Calculated properties

formula & system & functional & remark & result \\
\hline
HfF$_{4}$ + Si$_{2}$H$_{6}$ → Hf(SiH$_{3}$)F$_{3}$ + SiH$_{3}$F (silylation, gas phase) & - & transition-state theory with Eckart tunneling on PBE0-D3(BJ)//ωB97X-D3(BJ) & not checked against measurements & log₁₀ of the second-order rate constant (cm³ molecule⁻¹ s⁻¹) in the infinite-pressure limit at 100 °C -32.9; log₁₀ of the second-order rate constant (cm³ molecule⁻¹ s⁻¹) in the infinite-pressure limit at 200 °C -28.9; log₁₀ of the second-order rate constant (cm³ molecule⁻¹ s⁻¹) in the infinite-pressure limit at 300 °C -26.2; log₁₀ of the second-order rate constant (cm³ molecule⁻¹ s⁻¹) in the infinite-pressure limit at 400 °C -24.3 \\
TiBr$_{4}$ + Si$_{2}$Cl$_{6}$ → Ti(SiCl$_{3}$)Br$_{3}$ + SiBrCl$_{3}$ (silylation, gas phase) & - & transition-state theory with Eckart tunneling on PBE0-D3(BJ)//ωB97X-D3(BJ) & not checked against measurements & log₁₀ of the second-order rate constant (cm³ molecule⁻¹ s⁻¹) in the infinite-pressure limit at 100 °C -45.5; log₁₀ of the second-order rate constant (cm³ molecule⁻¹ s⁻¹) in the infinite-pressure limit at 200 °C -39.2; log₁₀ of the second-order rate constant (cm³ molecule⁻¹ s⁻¹) in the infinite-pressure limit at 300 °C -35.0; log₁₀ of the second-order rate constant (cm³ molecule⁻¹ s⁻¹) in the infinite-pressure limit at 400 °C -32.0 \\
gas-phase reaction of Ir(acac)(CO)$_{2}$ with SiH$_{2}$Cl$_{2}$ to give IrCl(CO)$_{2}$ and SiH$_{2}$ClOC(CH$_{3}$)(CHC(CH$_{3}$)(O)) by ligand exchange & acac: acetylacetonate & transition-state theory with Eckart tunneling on ωB97M-V//ωB97X-D3(BJ) & not checked against measurements & log₁₀ of the second-order rate constant (cm³ molecule⁻¹ s⁻¹) in the infinite-pressure limit at 100 °C -26.9; log₁₀ of the second-order rate constant (cm³ molecule⁻¹ s⁻¹) in the infinite-pressure limit at 200 °C -24.4; log₁₀ of the second-order rate constant (cm³ molecule⁻¹ s⁻¹) in the infinite-pressure limit at 300 °C -22.8; log₁₀ of the second-order rate constant (cm³ molecule⁻¹ s⁻¹) in the infinite-pressure limit at 400 °C -21.6 \\
bimolecular oxidative-addition reaction between Ru(CO)$_{3}$(g) and H$_{2}$(g) producing RuH$_{2}$(CO)$_{3}$(g) & - & transition-state theory with Eckart tunneling on ωB97M-V//ωB97X-D3(BJ) & this method missed its lab check on rates; in ωB97M-V at 300 °C it's limited by collisions, so only an upper bound; overstated, as the saddle lies below the reactants; may be far slower at low pressure & log₁₀ of the second-order rate constant (cm³ molecule⁻¹ s⁻¹) in the infinite-pressure limit at 100 °C -8.8; log₁₀ of the second-order rate constant (cm³ molecule⁻¹ s⁻¹) in the infinite-pressure limit at 200 °C -8.8; log₁₀ of the second-order rate constant (cm³ molecule⁻¹ s⁻¹) in the infinite-pressure limit at 300 °C -8.7; log₁₀ of the second-order rate constant (cm³ molecule⁻¹ s⁻¹) in the infinite-pressure limit at 400 °C -8.7 \\
gas-phase formation of Sn(C$_{2}$H$_{5}$)Cl$_{3}$ and Zn(C$_{2}$H$_{5}$)Cl from SnCl$_{4}$ and Zn(C$_{2}$H$_{5}$)$_{2}$ via ligand exchange & - & transition-state theory with Eckart tunneling on PBE0-D3(BJ)//ωB97X-D3(BJ) & not checked against measurements & log₁₀ of the second-order rate constant (cm³ molecule⁻¹ s⁻¹) in the infinite-pressure limit at 100 °C -16.6; log₁₀ of the second-order rate constant (cm³ molecule⁻¹ s⁻¹) in the infinite-pressure limit at 200 °C -16.3; log₁₀ of the second-order rate constant (cm³ molecule⁻¹ s⁻¹) in the infinite-pressure limit at 300 °C -16.1; log₁₀ of the second-order rate constant (cm³ molecule⁻¹ s⁻¹) in the infinite-pressure limit at 400 °C -16.0 \\
gas-phase reaction Si(CH$_{3}$)$_{4}$ + HCl → SiCl(CH$_{3}$)$_{3}$ + CH$_{4}$ & - & transition-state theory with Eckart tunneling on PBE0-D3(BJ)//ωB97X-D3(BJ) & the same calculation in ωB97M-V missed its lab check on rates & log₁₀ of the second-order rate constant (cm³ molecule⁻¹ s⁻¹) in the infinite-pressure limit at 100 °C -32.6; log₁₀ of the second-order rate constant (cm³ molecule⁻¹ s⁻¹) in the infinite-pressure limit at 200 °C -28.3; log₁₀ of the second-order rate constant (cm³ molecule⁻¹ s⁻¹) in the infinite-pressure limit at 300 °C -25.6; log₁₀ of the second-order rate constant (cm³ molecule⁻¹ s⁻¹) in the infinite-pressure limit at 400 °C -23.6 \\
gas-phase reaction MoCl5 + cyclo[CH2SiH2CH2SiH2] → Mo(CH2SiH2CH2SiH2Cl)Cl4 & second reactant: a molecular model of a carbosilane ring of two Si; surface modeled: a low-k organosilicate & transition-state theory with Eckart tunneling on r²SCAN-D4//ωB97X-D3(BJ) (ωB97X-V for some structures) & not checked against measurements & log₁₀ of the second-order rate constant (cm³ molecule⁻¹ s⁻¹) in the infinite-pressure limit at 100 °C -27.3; log₁₀ of the second-order rate constant (cm³ molecule⁻¹ s⁻¹) in the infinite-pressure limit at 200 °C -24.8; log₁₀ of the second-order rate constant (cm³ molecule⁻¹ s⁻¹) in the infinite-pressure limit at 300 °C -23.1; log₁₀ of the second-order rate constant (cm³ molecule⁻¹ s⁻¹) in the infinite-pressure limit at 400 °C -21.9 \\
gas-phase reaction CH3CH2OH + SiH(NH2)3 → H2 + Si(NH2)3(OCH2CH3) & second reactant: a molecular model of a hydride on nitride; surface modeled: silicon nitride & transition-state theory with Eckart tunneling on r²SCAN-D4//ωB97X-D3(BJ) & not checked against measurements & log₁₀ of the second-order rate constant (cm³ molecule⁻¹ s⁻¹) in the infinite-pressure limit at 100 °C -27.9; log₁₀ of the second-order rate constant (cm³ molecule⁻¹ s⁻¹) in the infinite-pressure limit at 200 °C -25.3; log₁₀ of the second-order rate constant (cm³ molecule⁻¹ s⁻¹) in the infinite-pressure limit at 300 °C -23.6; log₁₀ of the second-order rate constant (cm³ molecule⁻¹ s⁻¹) in the infinite-pressure limit at 400 °C -22.3 \\
bimolecular oxidative-addition reaction between Ir(CH$_{2}$CHCH$_{2}$)(CO)$_{3}$(g) and HCl(g) producing IrH(CH$_{2}$CHCH$_{2}$)Cl(CO)$_{3}$(g) & - & transition-state theory with Eckart tunneling on ωB97M-V//ωB97X-D3(BJ) & this method missed its lab check on rates; may be far slower at low pressure & log₁₀ of the second-order rate constant (cm³ molecule⁻¹ s⁻¹) in the infinite-pressure limit at 100 °C -26.9; log₁₀ of the second-order rate constant (cm³ molecule⁻¹ s⁻¹) in the infinite-pressure limit at 200 °C -23.9; log₁₀ of the second-order rate constant (cm³ molecule⁻¹ s⁻¹) in the infinite-pressure limit at 300 °C -21.9; log₁₀ of the second-order rate constant (cm³ molecule⁻¹ s⁻¹) in the infinite-pressure limit at 400 °C -20.5 \\
gas-phase oxidative addition Ir(MeCp) + CH3OH → IrH(CH3O)(MeCp) & - & transition-state theory with Eckart tunneling on r²SCAN-D4//ωB97X-D3(BJ) & the same calculation in ωB97M-V missed its lab check on rates; needs a change of spin, so may be far slower; overstated, as the saddle lies below the reactants; may be far slower at low pressure; strong spin-orbit coupling is left out & log10(k$_{∞}$/cm³ molecule⁻¹ s⁻¹) at 100 °C on the singlet surface -9.4; log10(k$_{∞}$/cm³ molecule⁻¹ s⁻¹) at 200 °C on the singlet surface -9.3; log10(k$_{∞}$/cm³ molecule⁻¹ s⁻¹) at 300 °C on the singlet surface -9.3; log10(k$_{∞}$/cm³ molecule⁻¹ s⁻¹) at 400 °C on the singlet surface -9.4 \\
gas-phase formation of MoO$_{2}$ClF and SiH$_{2}$ClF from MoO$_{2}$F$_{2}$ and SiH$_{2}$Cl$_{2}$ via ligand exchange & - & transition-state theory with Eckart tunneling on CCSD(T)//ωB97X-D3(BJ) & not checked against measurements; its basis overbinds saddles with such heavy atoms, so the barrier is probably too low & log₁₀ of the second-order rate constant (cm³ molecule⁻¹ s⁻¹) in the infinite-pressure limit at 100 °C -20.8; log₁₀ of the second-order rate constant (cm³ molecule⁻¹ s⁻¹) in the infinite-pressure limit at 200 °C -19.5; log₁₀ of the second-order rate constant (cm³ molecule⁻¹ s⁻¹) in the infinite-pressure limit at 300 °C -18.7; log₁₀ of the second-order rate constant (cm³ molecule⁻¹ s⁻¹) in the infinite-pressure limit at 400 °C -18.1 \\
gas-phase abstraction from HfCl$_{4}$ by SiCl$_{3}$ to form HfCl$_{3}$ and SiCl$_{4}$ & - & transition-state theory with Eckart tunneling on CCSD(T)//ωB97X-D3(BJ) & not checked against measurements; strong spin-orbit coupling is left out; its basis overbinds saddles with such heavy atoms, so the barrier is probably too low & log₁₀ of the second-order rate constant (cm³ molecule⁻¹ s⁻¹) in the infinite-pressure limit at 100 °C -20.2; log₁₀ of the second-order rate constant (cm³ molecule⁻¹ s⁻¹) in the infinite-pressure limit at 200 °C -19.1; log₁₀ of the second-order rate constant (cm³ molecule⁻¹ s⁻¹) in the infinite-pressure limit at 300 °C -18.3; log₁₀ of the second-order rate constant (cm³ molecule⁻¹ s⁻¹) in the infinite-pressure limit at 400 °C -17.8 \\
gas-phase reaction Si(CH3)2(N(CH3)2)2 + Si(NH2)(OSiH3)3 → Si(CH3)2(N(CH3)2)(NHSi(OSiH3)3) + HN(CH3)2 & second reactant: a molecular model of an amino group on oxide; surface modeled: silicon oxynitride & transition-state theory with Eckart tunneling on PBE0-D3(BJ)//ωB97X-D3(BJ) & not checked against measurements & log₁₀ of the second-order rate constant (cm³ molecule⁻¹ s⁻¹) in the infinite-pressure limit at 100 °C -32.7; log₁₀ of the second-order rate constant (cm³ molecule⁻¹ s⁻¹) in the infinite-pressure limit at 200 °C -29.7; log₁₀ of the second-order rate constant (cm³ molecule⁻¹ s⁻¹) in the infinite-pressure limit at 300 °C -27.7; log₁₀ of the second-order rate constant (cm³ molecule⁻¹ s⁻¹) in the infinite-pressure limit at 400 °C -26.2 \\
the gas-phase reaction Si(CH3)3(N(CH3)2) + cyclo[OSiH2OSiH2] → Si(CH3)3(OSiH2OSiH2N(CH3)2) & second reactant: a molecular model of a siloxane ring of two Si; surface modeled: silica & transition-state theory with Eckart tunneling on ωB97M-V//ωB97X-D3(BJ) & not checked against measurements; overstated, as the saddle lies below the reactants & log₁₀ of the second-order rate constant (cm³ molecule⁻¹ s⁻¹) in the infinite-pressure limit at 100 °C -17.5; log₁₀ of the second-order rate constant (cm³ molecule⁻¹ s⁻¹) in the infinite-pressure limit at 200 °C -17.3; log₁₀ of the second-order rate constant (cm³ molecule⁻¹ s⁻¹) in the infinite-pressure limit at 300 °C -17.1; log₁₀ of the second-order rate constant (cm³ molecule⁻¹ s⁻¹) in the infinite-pressure limit at 400 °C -16.9 \\
MoF$_{6}$ + CH$_{3}$CH(CH$_{3}$)OH → Mo(CH$_{3}$CH(CH$_{3}$)O)F$_{5}$ + HF (protonolysis, gas phase) & - & transition-state theory with Eckart tunneling on ωB97M-V//ωB97X-D3(BJ) & this method missed its lab check on rates & log₁₀ of the second-order rate constant (cm³ molecule⁻¹ s⁻¹) in the infinite-pressure limit at 100 °C -20.9; log₁₀ of the second-order rate constant (cm³ molecule⁻¹ s⁻¹) in the infinite-pressure limit at 200 °C -19.7; log₁₀ of the second-order rate constant (cm³ molecule⁻¹ s⁻¹) in the infinite-pressure limit at 300 °C -19.0; log₁₀ of the second-order rate constant (cm³ molecule⁻¹ s⁻¹) in the infinite-pressure limit at 400 °C -18.4 \\
gas-phase reaction BBr$_{3}$ + HI → BBr$_{2}$I + HBr & - & transition-state theory with Eckart tunneling on CCSD(T)//ωB97X-D3(BJ) & the same calculation in ωB97M-V missed its lab check on rates; its basis overbinds saddles with such heavy atoms, so the barrier is probably too low & log₁₀ of the second-order rate constant (cm³ molecule⁻¹ s⁻¹) in the infinite-pressure limit at 100 °C -25.7; log₁₀ of the second-order rate constant (cm³ molecule⁻¹ s⁻¹) in the infinite-pressure limit at 200 °C -23.0; log₁₀ of the second-order rate constant (cm³ molecule⁻¹ s⁻¹) in the infinite-pressure limit at 300 °C -21.2; log₁₀ of the second-order rate constant (cm³ molecule⁻¹ s⁻¹) in the infinite-pressure limit at 400 °C -19.9 \\